DFT results

Task: estimate the HSE06+D3 result for GeH3Cl in Cmc21 (at 2 GPa) (remark: doubtful).
Answer: directionally averaged hole effective mass (harmonic mean) 1.131 mₑ

Q: What does r2SCAN give for VW4Ge3 in I4/mcm (-1.5% biaxial strain in the (001) plane)?
A: The lattice parameter a is 9.678 Å, the unit-cell edge length c is 4.951 Å, the calculated density is 14.38 g/cc, the mean NN distance is 2.531 Å, the smallest first-neighbour distance of vanadium is 2.475 Å and the maximum distance from V to its first-shell neighbors is 2.550 Å.

Q: What does r2SCAN give for RuBaPF in P4/nmm (-1% uniaxial strain along [100])?
A: The average DOS within approximately ±0.2 eV of the Fermi level is 0.230 states/eV per atom, the strain energy per atom is 0.749 meV/atom and the uniaxial stress σ (positive in tension) is -1.210 GPa.

Task: estimate the MACE-MPA-0 (machine-learned potential) result for InGa5P2Bi4 in P3m1.
Answer: lowest zone-center optical phonon frequency (negative if imaginary) 16.71 1/cm

Q: What does r2SCAN give for Ba5Sb2OTe in P4/mmm?
A: The isotropic shear modulus μ (Hill approximation) is 20.08 GPa, the VRH-averaged elastic modulus E is 50.46 GPa, the second-order elastic constant C11 is 68.28 GPa, the second-order elastic constant C12 is 20.29 GPa and the second-order elastic constant C13 is 18.29 GPa.

Q: What does SevenNet-0 (machine-learned potential) give for GaAlMg4O7 in P63/mmc (remark: without LO-TO splitting)?
A: The ω_max(Γ) is 699 1/cm.

Q: What does PET-MAD-S 1.6 (machine-learned potential) give for Zn2SrTl2S4 in C2/m (remark: without LO-TO splitting)?
A: The ω_max(Γ) is 295 1/cm.

Task: estimate the HSE06 result for AlZnNi4Ti2 in P-3m1.
Answer: computed bandgap 0.00 eV

Task: estimate the HSE06 result for AlNa2F5 in Immm.
Answer: computed min. direct gap 8.824 eV

Task: estimate the HSE12 result for ordered Cs0.25Rb0.75GdS2 in R-3m.
Answer: Debye characteristic temperature from elastic data 260.3 K

Q: What does PBEsol+D3(BJ) give for CuSrSF in P4/nmm?
A: The lowest photon energy hν with α ≥ 10 μm⁻¹ is 2.846 eV, the 589 nm reflectivity is 22.52 %, the index of refraction at 589 nm is 2.802, the extinction coefficient κ (λ = 589 nm) is 0.102, the index of refraction at 193 nm is 2.135 and the extinction coefficient κ (λ = 193 nm) is 0.790.

Q: What does PBEsol give for Hf2Zn2GeO8 in C2/m?
A: The mean atomic volume is 11.9 A^3/atom.

Q: What does PET-OMAD-S (machine-learned potential) give for InAl5NP3As2 in Pm?
A: The Debye characteristic temperature from elastic data is 413.2 K.

Task: estimate the LDA result for C7H8Se in P21 (at 2 GPa) (remark: doubtful: it relaxed to a cell whose proportions differ from the given one's by over 8%).
Answer: computed min. direct gap 2.721 eV

Task: estimate the MS1 result for Ru3CrLa2P4 in P-4m2 (remark: doubtful).
Answer: mean atomic volume 17.0 A^3/atom

Q: What does PET-MAD-S 1.6 (machine-learned potential) give for Hf5TeS3 in Cm (remark: without LO-TO splitting)?
A: The ω_max(Γ) is 299 1/cm.